PBEsol gives the MoWC(101̄0) surface (P3̄m1) (7.9 Å thin film) a surface energy of 3.36 J m⁻². HSE06 predicts that the Ni₇Ti₅(101̄0) surface (P3̄m1) (12.4 Å thin film) (remark: doubtful: it includes the strain energy of another functional's geometry) has a surface energy of 2.15 J m⁻². PBEsol predicts that the (100) surface of BeOsSi (I4mm) (8.9 Å film) has a surface energy of 3.20 J m⁻². MACE-MPA-0 (machine-learned potential) predicts that the Cu₃Zr₄(100) surface (I4/mmm) (8.0 Å thin film) has a surface energy of 1.73 J m⁻². vdW-DF-C09 predicts that the (010) surface of YBiO4 (C2/c) (5.5 Å film) (remark: doubtful: it includes the strain energy of another functional's geometry) has a surface energy of 1.67 J m⁻². HSE06 gives the (010) surface of Li2CaI4 (C2/m) (11.4 Å film) a surface energy of 0.20 J m⁻². HSE06 gives the Sn₆In₂CuAu₃(101̄0) surface (P3̄m1) (11.4 Å thin film) (remark: doubtful: it includes the strain energy of another functional's geometry) a surface energy of 0.53 J m⁻². HSE06 gives the (110) surface of BaCaZnIn (F-43m) (11.1 Å film) (remark: doubtful: it includes the strain energy of another functional's geometry) a surface energy of 0.49 J m⁻². LDA predicts that the (001) surface of Zr5S2 (C2/c) (9.6 Å film) (remark: doubtful: it includes the strain energy of another functional's geometry) has a surface energy of 1.94 J m⁻². LDA gives the (010) surface of Ca3YZr2N6 (C2/m) (5.0 Å film) (remark: doubtful: it includes the strain energy of another functional's geometry) a surface energy of 2.70 J m⁻². HSE06 gives the RhRuBaP₂(100) surface (I4̄m2) (7.9 Å thin film) (remark: doubtful: it includes the strain energy of another functional's geometry) a surface energy of 1.38 J m⁻². PET-OMat-S (machine-learned potential) gives the AlAu₃Pd₄(100) surface (I4/mmm) (10.2 Å thin film) a surface energy of 1.17 J m⁻². PBEsol predicts that the Rh₄Sc₄Y₅(101) surface (I4/m) (11.8 Å thin film) has a surface energy of 1.18 J m⁻². MEAM (force field) predicts that the (001) surface of V11Co (Immm) (12.3 Å film) has a surface energy of 2.58 J m⁻². PET-OMat-S (machine-learned potential) gives the (11-20) surface of Cr2AlC (R3m) (7.0 Å film) a surface energy of 2.64 J m⁻². HSE06 predicts that the (010) surface of SnSi3C (Imm2) (3.8 Å film) (remark: doubtful: it includes the strain energy of another functional's geometry) has a surface energy of 1.11 J m⁻². PET-OMAD-S (machine-learned potential) gives the AuPd₂Si₄(101̄1) surface (R3̄m) (10.0 Å thin film) a surface energy of 0.98 J m⁻². LDA predicts that the Sr₃BaSb₂O(100) surface (I4mm) (12.4 Å thin film) (remark: doubtful: it includes the strain energy of another functional's geometry) has a surface energy of 0.83 J m⁻². PBEsol gives the NbZr₂HfN₄(112̄0) surface (R3m) (4.8 Å thin film) a surface energy of 2.86 J m⁻². r2SCAN predicts that the Al₂CuPd(110) surface (Fm3̄m) (8.5 Å thin film) has a surface energy of 1.26 J m⁻². r2SCAN gives the Bi₂AgSe₃Cl(010) surface (P2₁/m) (10.2 Å thin film) (remark: doubtful: it includes the strain energy of another functional's geometry) a surface energy of 0.42 J m⁻². HISS predicts that the (101̄0) surface of heterogenite (HCoO₂) (R3̄m) (8.2 Å thin film) (remark: doubtful: it includes the strain energy of another functional's geometry) has a surface energy of 3.41 J m⁻². r2SCAN gives the (001) surface of Na4TlI5 (Immm) (11.5 Å film) a surface energy of 0.25 J m⁻². TM predicts that the Zn₂SrP₂(100) surface (I4/mmm) (11.7 Å thin film) (remark: doubtful: it includes the strain energy of another functional's geometry) has a surface energy of 1.08 J m⁻². r2SCAN+rVV10 gives the (100) surface of Rh2PdSn (I4/mmm) (4.1 Å film) (remark: doubtful: it includes the strain energy of another functional's geometry) a surface energy of 2.04 J m⁻². r2SCAN predicts that the (11-20) surface of IrRhCoNi (R3m) (5.3 Å film) (remark: doubtful) has a surface energy of 2.55 J m⁻². r2SCAN gives the CoSc₅(100) surface (C2/m) (20.3 Å thin film) a surface energy of 1.16 J m⁻². rev-vdW-DF2 gives the PbCaBa(101) surface (P4/nmm) (13.3 Å thin film) a surface energy of 0.81 J m⁻². rMS-RPBEl gives the PdPt₂Ti₂(100) surface (P4/mbm) (10.9 Å thin film) (remark: doubtful: it includes the strain energy of another functional's geometry) a surface energy of 2.19 J m⁻². r2SCAN predicts that the ZrHfGe₂(010) surface (Pmc2₁) (10.7 Å thin film) has a surface energy of 2.20 J m⁻². MS0 gives the Zn₂MgTe₃(100) surface (I4̄m2) (10.9 Å thin film) (remark: doubtful: it includes the strain energy of another functional's geometry) a surface energy of 0.33 J m⁻². SevenNet-l3i5 (machine-learned potential) gives the In₂Pd₄Ti₃(0001) surface (P3̄m1) (8.5 Å thin film) a surface energy of 1.34 J m⁻².